First-principles data

Si(100)-(2×1), with one NH2 and one H on each dimer, and every NH2 on the same side of the row, band of the Mo-N stretch of NH bonded to Mo and Si (mixed with the Si-N stretch of NH bonded to Mo and Si; one mode per cell) at the reacting site after the step N-H* + MoO2Cl2 → N-MoO2Cl* + HCl, 1.2 nm² cell; rev-vdW-DF2 (remark: the product may have lower forms); harmonic normal-mode frequency 821 1/cm
alpha-cristobalite SiO2 (101) surface carrying 4.9 × 10¹⁴ single silanols/cm², band of the Hf-O stretch of OH bonded to Hf (one mode per cell) at the reacting site after the step Hf-O-H* + SiH3(NiPr2) → Hf-O-SiH3* + HNiPr2 (earlier: HfCl4 binds at O-H and loses Cl as HCl, then H2O replaces the grafted group's Cl with OH, releasing HCl (three times)), slab model with a cell area of 1.6 nm²; DFT (PBEsol) (remark: such values missed their lab check in r2SCAN+rVV10; the product may have lower forms; less sure, as it couples to atoms that were held); harmonic normal-mode frequency 530 1/cm